Calculated properties

Calculations on a Bi substitutional on Te in 1T-zirconium ditelluride (sublattice concentration 1/18) with PET-MAD-S 1.6 (machine-learned potential) (remark: doubtful: it includes the strain energy of another functional's geometry) yield a substitutional energy of 1.81 eV.
With r2SCAN+rVV10, we obtain for Ta substituting for Mo (site 1 of 2) in CaPbMo2O8 (I-4) (1 in 4) a substitutional energy of -0.93 eV.
Calculations on a Sn substitutional on Bi (site 1 of 3) in tsumoite (bismuth monotelluride) (sublattice concentration 1/18) with revPBE+D3(BJ) (remark: doubtful: it includes the strain energy of another functional's geometry) yield a substitutional energy of -0.02 eV.
Calculations on a Ge substitutional on In (next to 4 P) in rhombohedral Al3In2P4As (R3m) (sublattice concentration 1/8) with r2SCAN yield a substitutional energy of 1.50 eV.